compound	symmetry	case	functional	result
MgMnGe	Pnma	double counting: fixed, bands: r2scan, kelvin: 600	r2SCAN+DMFT at 600 K with a fixed double counting	relative resistivity variation (assumed scattering rate 1/τ → 0.1/τ) 1 %; S²σ (paramagnetic, DMFT, T = 600 K) 0.3 μW/(cm K²); electronic thermal conductivity κe in the paramagnetic state at 600 K from DMFT 5.2 W m⁻¹ K⁻¹
tellurantimony (antimony telluride)	-	-	r2SCAN's bands fitted to HSE06's (with spin-orbit coupling)	HSE06+SOC band gap of the bands used 0.07 eV